V2Pt (Fmmm); DFT-r2SCAN; theoretical density 11.78 g cm⁻³; mean NN distance 2.657 Å; a-axis length 3.653 Å; b 3.859 Å; c-axis lattice parameter 11.88 Å; mean bond length between the Pt site and its 12 nearest neighbours 2.701 Å
AgPd3AuSn (P1); DFT-r2SCAN; calculated band gap E_g 0.0 eV
AlGaS₂Te (Cc); DFT-HSE06; atomic volume 26 A^3/atom
Ta5Pt (C2/m); DFT (LDA) (remark: doubtful: it includes the strain energy of another functional's geometry); ΔE_f -0.2 eV per atom
HgGaBr (P3m1), on the lattice of HgGaCl; HSE12; calculated direct band gap 1.847 eV
Si₂Sb₂TeSe₅ (P1), at 2 GPa; r2SCAN+D3(BJ); a-axis length 6.677 Å; b 6.721 Å; c-axis lattice parameter 7.638 Å; theoretical density 5.306 g cm⁻³; mean NN distance 2.418 Å; shortest Sb nearest-neighbour distance 2.863 Å
TiRuFeGe (F-43m), uniaxial strain ∥ [001]: +3%; PET-OMat-S (machine-learned potential); energy relative to the unstrained structure 10.29 meV atom⁻¹; tension-positive uniaxial stress 8.217 GPa
Rh2Zn4GeSi (P-6m2); AM05; DOS near E_F (about ±0.2 eV) 0.198 states/eV per atom
Zn₂Si₂PAs₃ (C2), biaxially strained by +1% in the (001) plane; DFT-r2SCAN; energy relative to the unstrained structure 2.058 meV atom⁻¹; average of the two in-plane principal stresses (tension taken as positive) 1.566 GPa
Ir₅Pt₃ (P4/mmm), at 5 GPa; DFT-PBEsol (remark: without LO-TO splitting); ω_max(Γ) 208 cm-1
InGa₃AlN₅ (R3m), biaxially strained by -0.8% in the (0001) plane; DFT-HSE06; calculated band gap E_g 2.0 eV
MgCuZnCdSe4 (I-4); DFT-PBEsol; calculated band gap E_g 0.0 eV
Ga2SiSe (I-42d); PBEsol+D3; orientationally averaged effective hole mass (harmonic average) 0.173 mₑ
Cd₂Sc₃InO₈ (R-3m), biaxially strained by -3.6% in the (0001) plane; DFT-PBEsol; energy relative to the unstrained structure 28.89 meV atom⁻¹; average of the two in-plane principal stresses (tension taken as positive) -10.10 GPa
CsCaLaCl₆ (P312); PET-MAD-S 1.6 (machine-learned potential); softest optical mode frequency at q = 0 (negative if unstable) 33.07 cm-1
Ta₂W₄Mo (R-3m), uniaxial strain ∥ [0001]: +1.6%; rVV10; atomic volume 17 A^3/atom
Si₃C (P-4m2), biaxially strained by +1.6% in the (001) plane; Tersoff (force field) (remark: doubtful: it relaxed to a cell whose proportions differ from the given one's by over 8%); atomic volume 14 A^3/atom
Sc2InN3 (Pmmm); DFT-r2SCAN; θ_D from elastic constants 702.3 K
Sb₄O₄TeS (Cmmm); DFT-r2SCAN; ΔE_f -0.8 eV per atom
MoN2 (P-6m2), at 16 GPa; DFT-r2SCAN; volumetric strain -4.241 %
MgNbVO₂F₈ (Cm), uniaxial strain ∥ [100]: +3.6%; MACE-MPA-0+D3(BJ) (machine-learned potential); atomic volume 17 A^3/atom
SrCaPt₃Zn (R3m); MACE-MPA-0 (machine-learned potential) (remark: without LO-TO splitting); ω_max(Γ) 201 cm-1
TeAsCl (P6₃mc), +2.4% axial strain along [1-100] at fixed cross-section; rVV10 (remark: without LO-TO splitting); ω_max(Γ) 238 cm-1
AuCuGaAl (Cmme); vdW-DF3-opt1 (remark: doubtful: it includes the strain energy of another functional's geometry); ΔE_f -0.1 eV per atom